First-principles data

## Cd2HgTe4Zn [Pm]
HSE06@PBE results
calculated band gap: 1.06 eV

## NbPt4SSe9 [P3m1]
DFT-LDA results
density of states within about 0.4 eV of the Fermi level: 0.299 states/eV per atom

## Cr6MoNb [P4/mmm], applied [100]–[001] shear of +1.12%
DFT (r2SCAN) results
density of states within about 0.2 eV of the Fermi level: 0.503 states/eV per atom
energy relative to the unstrained cell: 0.461 meV/atom
shear stress: 1.009 GPa

## NaCd2AlTe4 [I-42m]
hybrid DFT (HSE06) results
calculated band gap: 2.00 eV

## CoPt5 [Cmmm]
DFT (PBEsol) results
lattice constant a: 3.850 Å
lattice constant b: 11.60 Å
lattice constant c: 3.866 Å
density: 19.90 g/cm³
mean distance to the nearest neighbour: 2.689 Å

## Cl3Cs2I3Zr [Fmm2]
hybrid DFT (HSE06) results
formation energy: -1.82 eV/atom

## Ca2O4Sn [I4/mmm], at 16 GPa
DD-RSH-CAM results
calculated band gap: 6.91 eV
measured: Ca2O4Sn (Pbam) at ambient pressure: band gap 5.05 eV

## RuSn2 [I4/mcm]
PET-MAD-S 1.6 (machine-learned potential) results
elastic constant C44: 49.98 GPa
Poisson's ratio (Hill average): 0.297
longitudinal speed of sound in a polycrystal: 4.341 km/s
transverse speed of sound in a polycrystal: 2.333 km/s
elastic Debye temperature: 288.1 K